First-principles data

## monoclinic ferric fluoride [C2, no. 5]
r2SCAN+U results
mass density: 3.52 g cm⁻³
energy above the lowest-energy combination of other phases: 71 meV atom⁻¹
observed: FeF3 (hexagonal): density = 3.52 g/cm³

## rhombohedral Ba2 I1 P1 [R-3m, no. 166]
r2SCAN meta-GGA results
mass density: 4.40 g cm⁻³
crystal binding energy relative to isolated atoms: 3.89 eV/atom
observed: density = 4.48 g/cm³ (anti-α-NaFeO2 type)

## monoclinic Bi10 Fe8 O27 [Cm, no. 8]
r2SCAN+U results
mass density: 7.75 g cm⁻³
energy above the lowest-energy combination of other phases: 31 meV atom⁻¹

## tetragonal Mn1 O5 Te2 [P42/nbc, no. 133]
r2SCAN+U results
mass density: 5.14 g cm⁻³
energy above the lowest-energy combination of other phases: 3 meV atom⁻¹

## PtSnO4(CO2) [P2/m]
r2SCAN+rVV10 results
mass density: 6.63 g cm⁻³
energy above the lowest-energy combination of other phases: 63 meV atom⁻¹
crystal binding energy relative to isolated atoms: 5.09 eV/atom

## monoclinic Ga3 Ge2 [C2/m, no. 12]
r2SCAN meta-GGA results
mass density: 5.59 g cm⁻³
energy above the lowest-energy combination of other phases: 51 meV atom⁻¹
crystal binding energy relative to isolated atoms: 3.20 eV/atom
DOS at EF: 0.16 per eV per atom

## rhombohedral F8 In1 Ta1 [R-3m, no. 166]
r2SCAN+rVV10 results
mass density: 5.92 g cm⁻³
energy above the lowest-energy combination of other phases: 142 meV atom⁻¹
crystal binding energy relative to isolated atoms: 4.89 eV/atom

## cubic Ir7 Ni1 [Fm-3m, no. 225]
r2SCAN meta-GGA results
mass density: 20.95 g cm⁻³
energy above the lowest-energy combination of other phases: 19 meV atom⁻¹
crystal binding energy relative to isolated atoms: 6.80 eV/atom
DOS at EF: 0.74 per eV per atom